Crystal	System	Functional	Remark	Reaction energy (from the separated reactants to the adsorbed products) [eV]	Reaction energy (from the separated reactants to the separated products) [eV]	Desorption energy of the gaseous product [eV]
m-HfO$_{2}$($\bar{1}$11) with surface hydroxyls present as bridging OH (2.3 nm⁻²) and terminal OH (2.3 nm⁻²)	reaction Ru(dmbd)(CO)3 → Ru(dmbd)(CO)2* + CO (Ru(dmbd)(CO)3 = tricarbonyl(2,3-dimethylbutadiene)ruthenium), in-plane cell area 1.31 nm²	r²SCAN+rVV10	not checked against measurements	-0.44	0.22	0.66